Computed values

We ran PBEsol on MgAlNO [Pmc21] and found that its mean electron mass is 0.29 m_e.
When Rb4AuI2Cl [P-1] is calculated with PBEsol (remark: doubtful), the mean electron mass is 0.81 m_e.
When GaB3NPAs2 [Cm] is calculated with PBEsol, the mean electron mass is 0.54 m_e.
When Be2SSe [I-42d] (-3% biaxial strain in the (100) plane, other dimensions held) is calculated with r2SCAN (remark: doubtful), the mean electron mass is 0.35 m_e.
When C20H16Br2 [P-1] (at 3 GPa) is calculated with r2SCAN+D3(BJ), the mean electron mass is 1.20 m_e.
We ran rVV10 on C6H6BIO2 [P-1] and found that its mean electron mass is 1.72 m_e.
When AlAsO4 [Cmcm] is calculated with LDA, the mean electron mass is 0.39 m_e.
When Mg8SeTe7 [Pmm2] (+1.5% uniaxial strain along [010]) is calculated with mTASK, the mean electron mass is 0.36 m_e.
We ran HLE16 on Sn6H14O5 [C2] (P = 3 GPa) and found that its mean electron mass is 0.92 m_e.
We ran mTASK on Y4C3 [I-43d] (P = 4.5 GPa) and found that its mean electron mass is 0.21 m_e.
We ran HSE06+D3(BJ) on C14H4S12 [P-1] (-1.2% biaxial strain in the (010) plane) and found that its mean electron mass is 2.40 m_e.
When MgHgGe2P4 [I-4] (-2.4% uniaxial strain along [001]) is calculated with PBEsol, the mean electron mass is 0.11 m_e.
When Li2CaPbCl6 [R3] (+3% uniaxial strain along [0001]) is calculated with PBEsol, the mean electron mass is 1.12 m_e.
When BeCd3SeTe3 [Amm2] is calculated with TASK, the mean electron mass is 0.17 m_e.
We ran HSE06 on ordered Mg0.5Zn0.5Se [R3m] (biaxially strained by +0.8% in the (10-10) plane) and found that its mean electron mass is 0.16 m_e.
We ran MS2 on H8N2ClF [F-43m] and found that its mean electron mass is 0.45 m_e.
We ran r2SCAN+D3(BJ) on C10H15N3O8 [P1] (at 2 GPa) (remark: doubtful) and found that its mean electron mass is 5.62 m_e.
We ran WC on RbLa2TlSe4 [P-6m2] and found that its mean electron mass is 0.92 m_e.
When C6H2F4O2 [P21/c] (+3% biaxial strain in the (010) plane) is calculated with LDA, the mean electron mass is 0.74 m_e.
We ran r2SCAN+D3(BJ)-ATM on Ga6AlPSb6 [Imm2] (remark: doubtful) and found that its mean electron mass is 0.06 m_e.
When ordered Sn0.625Ge0.375O [P4mm] is calculated with r2SCAN+rVV10, the mean electron mass is 0.26 m_e.
We ran r2SCAN+D3(BJ) on SnF4 [C2/c] (at 3 GPa) and found that its mean electron mass is 0.50 m_e.
When Rb2PdO2 [Immm] is calculated with PBEsol, the mean electron mass is 1.84 m_e.
When Pb2CaB6O12 [R-3] (biaxially strained by -0.75% in the (0001) plane) is calculated with r2SCAN+rVV10, the mean electron mass is 2.32 m_e.